First-principles data

H diffusion along the coincidence interface of Cu(111) with Ru(0001), matched at 13:12 surface cells, rotated by 16.1°, Ru strained by -2.7% and -2.7% / DFT-r2SCAN (remark: this method missed its lab check; an idealized interface) / ΔE$_{sub}$ of H relative to the most stable H state there 0.12 eV / energy of interstitial H above the most favourable H configuration there 0.00 eV
H diffusion within the Σ5 symmetric tilt grain boundary with (210) boundary plane and [001] tilt axis in fcc Al / DFT-PBEsol (remark: the same calculation in r2SCAN missed its lab check) / ΔE$_{sub}$ of H relative to the most stable H state there 0.32 eV / energy of interstitial H above the most favourable H configuration there 0.00 eV
H GB diffusion in fcc Ir (along the Σ3(112)[1$\bar{1}$0] STGB) / DFT-r2SCAN (remark: this method missed its lab check) / ΔE$_{sub}$ of H relative to the most stable H state there 1.13 eV / energy of interstitial H above the most favourable H configuration there 0.00 eV
H diffusion along the Σ11 (113)[1$\bar{1}$0] symmetric tilt grain boundary in fcc Cu / DFT-PBEsol (remark: the same calculation in r2SCAN missed its lab check) / ΔE$_{sub}$ of H relative to the most stable H state there 0.92 eV / energy of interstitial H above the most favourable H configuration there 0.00 eV